Simulation summary

* H diffusion along the coincidence interface of Mo(110) with bcc Ta(110), matched at 9:8 surface cells, rotated by 19.5°, Ta strained by 1.1% and 1.1%: r2SCAN (remark: this method missed its lab check; an idealized interface; the defect probably lies lower away from the interface; an atom of the conductor has entered the other material) energy of the interstitial H above the most stable state of H there 0.00 eV